Simulation summary

WN [Pm-3m], interstitial Mo
functional: r2SCAN
q_Bader(Mo): 1.39 e
local magnetic moment on Mo: 0.0 μ_B
relaxation volume ΔV_rel: 7.8 Å^3
d_min(Mo-N): 2.14 angstrom

Mg_Al at the 180° (101̄0) domain wall in wurtzite AlN, zigzag IDB* under -2% biaxial strain normal to the polar axis, one defect in charge state -1 per 92 Å² of boundary
functional: PBEsol on r2SCAN+rVV10 geometries
remark: not checked against measurements; uncorrected for its images' field, which can attract the wall
absolute domain-to-domain energy difference of the defect: 0.000 eV

SrRu2As2 [I4/mmm], r2SCAN structure
functional: PBEsol
average carrier speed at the Fermi level: 5.20 ×10⁵ m/s

dissociation of adsorbed COOH into adsorbed CO₂ and H on the Al/Sc-terminated Al₃Sc(111) surface
functional: rev-vdW-DF2
remark: this method missed its lab check
ETS − EIS, with the adsorbed reactant as initial state: 0.71 eV